Simulation summary

Calculations on Ti₂CN [No. 156] with DFT-HSE06 yield a heat of formation of -1.47 eV/atom.

With TASK, we obtain for Sn2HfSiO6 [R3] a computed lowest direct band-gap energy E_dir of 4.488 eV.

With DFT-r2SCAN, we obtain for intermetallic MoRh₂ [No. 194] a density of states N(E) averaged over approximately E_F ± 0.2 eV of 0.969 states/eV per atom, a direction-averaged Drude plasma frequency of 3.822 eV, an in-plane Drude plasma frequency of 3.882 eV, a c-axis Drude plasma frequency of 3.697 eV, a directionally averaged resistivity–mean free path product of 11.27 10⁻¹⁶ Ω m² and a basal-plane ρλ of 10.58 10⁻¹⁶ Ω m².

Calculations on CaTi2O4-type magnesium aluminate (+1.5% uniaxial strain along [100]) with DFT-HSE06 yield a computed band gap of 7.00 eV.

Calculations on RbAlBr3Cl3 [P1] with DFT (LDA) (remark: doubtful: it includes the strain energy of another functional's geometry) yield an energy relative to the composition-weighted average of RbAlBr₆ and RbAlCl₆ in their P1 forms of 6.918 meV atom⁻¹.

Calculations on Sn₂PbSi (tin lead silicide) [No. 122] (+1% uniaxial strain along [110]) with DFT-r2SCAN (remark: without LO-TO splitting) yield a highest optical phonon frequency at Γ of 321 cm-1.

With PET-OMAD-S (machine-learned potential), we obtain for intermetallic YCu₂Al₃ [No. 191] (remark: without LO-TO splitting) a highest optical phonon frequency at Γ of 452 cm-1.

Calculations on intermetallic La₂AgMg [No. 38] (on the lattice of Sr2AgMg) with DFT-PBEsol (remark: without LO-TO splitting) yield a highest optical phonon frequency at Γ of 181 cm-1.